When C at the N position in BN in F-43m is calculated with HSE06 (remark: the host's gap may be too narrow; not checked against measurements), the transition level above valence band (0/-1) is 1.06 eV and the transition level below conduction band (0/-1) is 4.73 eV.
When As at the Ge position in rutile GeO2 (charge -1, atom: O with 2 Ge at 1.84 to 1.85 Å and 1 As at 2.03 Å, 2.0 Å from the defect) is calculated with HSE06 ΔSCF on r²SCAN geometries (remark: such values missed their lab check), the core-level O 1s binding-energy shift (relative to the perfect crystal) is -1.19 eV.
When reacted SiH2Cl2 (split into Cl2Si (on Ru) and 2 × H (on Ru)) on pristine Ru(0001) (coverage = 0.99/nm2) is calculated with r²SCAN on r²SCAN+rVV10 geometries (remark: other products may be lower), the work function with the adsorbate is 5.16 eV.
We ran r²SCAN+rVV10 on a 3-atom Co cluster on monolayer 1T-HfS2 (lowest form found, unreacted with the surface) (remark: this method missed its lab check; rests on an intact structure that is metastable against reacting with the surface) and found that its binding energy per atom against isolated adatoms (positive if bound) is -0.15 eV, its energy to detach one atom as an isolated adatom is -0.02 eV and its binding energy per atom against free atoms (positive if bound) is 3.39 eV.
When the transition state for O diffusion into Si-terminated NbSi2(10-12) (most weakly bound O adatom at a coverage of 4.9 atoms/nm² (5 per cell), the rest remaining adsorbed, between its most stable surface site and its most stable subsurface site within 2.15 Å of the surface) is calculated with rev-vdW-DF2 (remark: the saddle leads to a state with another adatom moved), the height of O above the clean surface's top atoms is -0.99 Å, the distance from O to the nearest Si is 1.78 Å, the distance from O to the nearest other O of the layer is 2.35 Å and the Bader charge of O is -1.56 e.
We ran r²SCAN+rVV10 on polar Pca2₁ Hf0.5Zr0.5O2 containing Ca on 9.38% of cation sites together with compensating O-site vacancies on 4.69% of O sites (σ = 0, single SQS configuration, Zr15Hf14Ca3O61) (remark: a more distorted form of the stress-free polar phase is lower) and found that its mean Bader charge of Ca is 1.58 e, its mean Bader charge of Hf is 2.72 e, its mean Bader charge of Zr is 2.68 e and its mean Bader charge of O is -1.36 e.
We ran HSE06 at r²SCAN's lattice on interstitial H paired with Nb at the Zr position in monoclinic ZrO2 in P2_1/c (charge -1, C1 symmetry, local vibrational mode: the 3rd highest of 3) and found that its harmonic wavenumber is 957 cm-1.
When the reaction SiH2Cl2(g) → SiH2Cl* + Cl* (dissociative adsorption) at two bonded surface atoms (bare Ge and bare Ge) on otherwise H-terminated Si(110) (1.25 nm² slab cell) is calculated with transition-state theory on rev-vdW-DF2//r²SCAN+rVV10 (remark: r2SCAN+rVV10 missed its lab check on barriers), the log10 of the rate of crossing the barrier in s⁻¹ (from the gas at 1 Torr, per free site, 400 °C) is -0.4, the log10 of the rate of crossing the barrier in s⁻¹ (from the gas at 1 Torr, per free site, 600 °C) is 0.0, the log10 of the rate of crossing the barrier in s⁻¹ (from the gas at 1 Torr, per free site, 800 °C) is 0.3, the log10 of the rate of crossing the barrier in s⁻¹ (from the gas at 1 Torr, per free site, 1000 °C) is 0.5, the log10 of the rate constant of crossing the barrier in s⁻¹ (from the adsorbed state, 400 °C) is 8.3 and the log10 of the rate constant of crossing the barrier in s⁻¹ (from the adsorbed state, 600 °C) is 9.0.